amorphous Al$_2$O$_3$ surface with an OH density of 7.2 nm⁻², reaction MoCl5 → MoCl4* + Cl* at a full inhibitor layer of benzenethiol (bound by PhSH + OH* → C6H5S* + H2O; 2.7 per nm²), less one molecule per cell,, 1.11 nm² cell, gas at 10 Pa; transition-state theory on rev-vdW-DF2//r2SCAN+rVV10 (remark: not checked against measurements; one patch of a glass that a learned potential made; the slab has a lower form; with estimated vibrations); log10(k/s⁻¹) from the adsorbed state at 400 °C: 6.2
amorphous SiO2 with 4.1 OH per nm², reaction toluidine → C7H8N* + H* (by N-H scission, opening one of the surface's Si-O bonds; toluidine = p-toluidine), 1.45 nm² cell, gas at 10 Pa; transition-state theory on rev-vdW-DF2//r2SCAN+rVV10 (remark: this method missed its lab check on sticking probabilities; one patch of a glass that a learned potential made; the slab has a lower form; with estimated vibrations); log10(k/s⁻¹) from the adsorbed state at 250 °C: -0.5
amorphous Si3N4 with 4.3 NH2 and 4.3 NH per nm², reaction [C4H10N]H* + Ru(EtCp)2 → [C4H10N]Ru(EtCp)* + EtCpH (Ru(EtCp)2 = bis(ethylcyclopentadienyl)ruthenium) at a full inhibitor layer of butylamine (bound by BuNH2 → C4H11N*; 1.7 per nm²), 1.16 nm² cell, gas at 10 Pa; transition-state theory on rev-vdW-DF2//r2SCAN+rVV10 (remark: not checked against measurements; a spectator ligand has slipped on or left its metal; an unconfirmed saddle; its edge-sharing tetrahedra may be unusually reactive; one patch of a glass that a learned potential made; other bonds change too; the slab has a lower form; with estimated vibrations); log10(k/s⁻¹) from the adsorbed state at 250 °C: -18.0
Ru(0001) (clean surface), reaction Hf(OtBu)4 → Hf(OtBu)3* + OtBu* (Hf(OtBu)4 = tetrakis(tert-butoxo)hafnium) at a full inhibitor layer of bis(dimethylamino)dimethylsilane (bound by SiMe2(NMe2)2 → SiC6H17N2* + ½ H2; 1.9 per nm²), 1.57 nm² cell, gas at 10 Pa; transition-state theory on optB88-vdW//r2SCAN+rVV10 (remark: not checked against measurements; from a constrained structure, not a true saddle; the inhibitors move aside, over an unknown barrier; with estimated vibrations); log10(k/s⁻¹) from the adsorbed state at 250 °C: -28.4
amorphous HfO$_2$ surface with an OH density of 6.7 nm⁻², reaction [C2H5O]* + HfCp(NMe2)3 → NMe2* + [C2H5O]Hf(C5H5)(NMe2)2 (HfCp(NMe2)3 = (cyclopentadienyl)tris(dimethylamido)hafnium) at a full inhibitor layer of ethanol (bound by EtOH + OH* → C2H5O* + H2O; 5.9 per nm²), less one molecule per cell,, 1.19 nm² cell, gas at 10 Pa; transition-state theory on ωB97M-V//r2SCAN+rVV10 (remark: not checked against measurements; a higher saddle may lie on the way; from a constrained structure, not a true saddle; one patch of a glass that a learned potential made; the constraint may raise the top; with estimated vibrations); log10(k/s⁻¹) from the adsorbed state at 250 °C: -17.8
W(110) (clean surface), reaction SiPh(OMe)3 → SiPh(OMe)2* + OMe* (SiPh(OMe)3 = trimethoxy(phenyl)silane), 1.13 nm² cell, gas at 10 Pa; transition-state theory on optB88-vdW//r2SCAN+rVV10 (remark: r2SCAN+rVV10 missed its lab check on sticking probabilities; crowded by its periodic images); log10(k/s⁻¹) from the adsorbed state at 250 °C: 7.5